PBEsol run on monoclinic Ni-Au-Zn-Cu compound Ni6Au3Zn2Cu (C2/m) finished: mean distance from Zn to its 12 nearest neighbours = 2.610 Å, mean distance from Cu to its 12 nearest neighbours = 2.603 Å